Q: What does ωB97M-V//r²SCAN+rVV10 give for the etch step (*O)SiF3 + Cl(g) → *O• + SiClF3(g) (Cl• breaking the last Si-O back bond, from the Si side; once the site has reacted with 1 HF) on non-crystalline SiO2 with 4.1 F atoms per square nanometre (at a site where one Si atom starts bonded to F at 1.56, F at 1.56, F at 1.57, O at 1.60 Å, 1.45 nm² cell) (remark: not checked against measurements; one patch of a glass that a learned potential made; one site of one small amorphous model; the surface is metastable, as it has a lower form; without the halogen atom's spin-orbit coupling)?
A: The adsorption energy before reaction (negative if bound) is -0.19 eV, the reaction energy (from the separated reactants to the separated products) is 1.41 eV and the reaction energy (from the separated reactants to the adsorbed products, before desorption) is 1.07 eV.